First-principles data

According to HISS, a (001)-oriented La2GaN3 surface (C2/c) (film 11.9 angstroms in thickness) has an ionization energy of 4.73 eV.

At the HSEsol level, a (010)-oriented Sc2Ag2SnS6 surface (C2/m) (film 5.6 angstroms in thickness) shows an ionization energy of 5.57 eV.

According to r²SCAN, a (010)-oriented Ca6S5 surface (C2/m) (film 11.9 angstroms in thickness) has an ionization energy of 3.24 eV.

According to LDA, a sheet of Mg2Al2S2Se3 (P-3m1) (1 layer) has an ionization energy of 4.86 eV.

According to r²SCAN+D4, the (010) surface of Mg2Cd2STe3 (Cm) (8.9 Å film) has an ionization energy of 5.93 eV.

According to PBEsol, a (010)-oriented CaLaCuTe3 surface (P21/m) (film 4.3 angstroms in thickness) has an ionization energy of 5.16 eV.

At the r²SCAN level, a (100)-oriented Na4LiI5 surface (Immm) (film 8.9 angstroms in thickness) shows an ionization energy of 5.96 eV.

According to PBEsol, a (010)-oriented Ga4AlP3Sb2 surface (Cm) (film 4.0 angstroms in thickness) has an ionization energy of 5.29 eV.

According to r²SCAN, a (101)-oriented Y2Sc4Sn3O2 surface (I4/mmm) (film 8.5 angstroms in thickness) has an ionization energy of 2.92 eV.

At the r²SCAN+D3(BJ)-ATM level, a sheet of GeSbTe3 (R-3) (2 layers) shows an ionization energy of 4.89 eV.

According to PBEsol, a (110)-oriented delta-lithium aluminate surface (film 8.2 angstroms in thickness) has an ionization energy of 5.82 eV.

According to HSE06, the (11-20) surface of CaPdSeO6 (P312) (5.0 Å film) has an ionization energy of 7.83 eV.

According to r²SCAN+D3(BJ)-ATM, a (11-20)-oriented MgCdZn2Te4 surface (R3m) (film 4.4 angstroms in thickness) has an ionization energy of 5.79 eV.

According to r²SCAN, a (010)-oriented InAl2Sb3 surface (Imm2) (film 20.0 angstroms in thickness) has an ionization energy of 4.93 eV.

According to r²SCAN+D3(BJ)-ATM, the (010) surface of GaAl2As2Sb (Imm2) (12.4 Å film) has an ionization energy of 4.92 eV.

According to HISS, a two-dimensional structure of cobalt(III) chloride (C2/m) (layer count 1) has an ionization energy of 8.89 eV.